DFT results

Within r²SCAN+rVV10, an O vacancy near the interface of amorphous Al2O3 on single-layer WSe2 (1.7 Å into the amorphous Al2O3 from interface 1, at a site bonded to 3 Al) (remark: one site in one model; one charge is only metastable; the same calculation in HSE06 missed its lab check) is found to have a CTL (+1/0) referenced to the VBM of single-layer WSe2 of -0.11 eV.